MoTe$_2$ (molybdenum ditelluride) [R$\bar{3}$m], temperature: 600, bands: hse06, carriers: holes, doping: 19 | phonons at Γ and the response to a field (r²SCAN+rVV10) | static permittivity, as AMSET was given it 16.3 | polar phonon's effective energy 32 meV
Ba8AgP5 [P21/m] | r²SCAN+rVV10 | net magnetic moment 0.00 μB per atom
CsCl$_2$F [Pnma] | DFT (r2SCAN) | bulk modulus 14 GPa
Ca$_4$ZrN$_3$ [P2$_1$/m] | DFT (r2SCAN) | calculated band gap 0.00 eV
AuScO$_2$ [R$\bar{3}$m], temperature: 300 | Boltzmann equation in r²SCAN | mean lattice thermal conductivity at 300 K by the Boltzmann equation in r2SCAN 17.68 W/(m K) | lattice thermal conductivity in its worst direction at 300 K by the Boltzmann equation in r2SCAN 15.53 W/(m K) | ratio of the best direction's lattice thermal conductivity to the worst's at 300 K by the Boltzmann equation in r2SCAN 1.41 | mean width of the phonons, as a share of their frequency, at 300 K by the Boltzmann equation in r2SCAN 1.58 % | share of the lattice thermal conductivity that is tunnelling between modes at 300 K by the Boltzmann equation in r2SCAN 0.81 %
CuPdO$_2$ [Pmna], temperature: 300, mass of: Cu, mass: 106.4 | Boltzmann equation in the hybrid HSE06, with Cu's mass set to 106.4 | mean width of the phonons, as a share of their frequency, at 300 K by the Boltzmann equation in HSE06, with one element's mass changed 0.56 % | share of the lattice thermal conductivity that is tunnelling between modes at 300 K by the Boltzmann equation in HSE06, with one element's mass changed 0.22 % | share of the heat-carrying phonons' scattering that is by four-phonon collisions at 300 K by the Boltzmann equation in HSE06, with one element's mass changed 8.0 % | free path beyond which half of the heat is carried at 300 K by the Boltzmann equation in HSE06, with one element's mass changed 181.0 nm
InGaSe$_3$ [R3m], bands: hse06, direction: fastest, kelvin: 300, field: 100, length: 50 | ensemble Monte Carlo (on r²SCAN's valleys corrected by HSE06) | maximum drift velocity of electrons 1.63 10⁷ cm/s | field at which electrons reach 90% of their maximum velocity 20 kV/cm | field at the electrons' peak velocity 28 kV/cm | fall of the electrons' velocity between the field of its maximum and twice that field 31 % | drift velocity of electrons at 100 kV/cm 0.81 10⁷ cm/s | mean energy of electrons at 100 kV/cm 0.780 eV
V$_4$C$_3$ [Cmmm], spin-orbit: if heavy | r²SCAN with the coupling to phonons | Sommerfeld coefficient γ in r2SCAN, with any correction for spin-orbit coupling 15.81 mJ/(mol K²)
OsBe [P$\bar{6}$m2] | DFT (r2SCAN) | volume 11.6 Å³ per atom
LiSiB [P6$_3$mc] | DFT (r2SCAN) | shear modulus 132 GPa | Young's modulus 290 GPa
CaAuTiNbO$_6$ [R3] | DFT (r2SCAN) | volume 12.0 Å³ per atom
AlNbO$_4$ (aluminum niobate) [I4$_1$md] | hybrid DFT (HSE06) | volume 10.2 Å³ per atom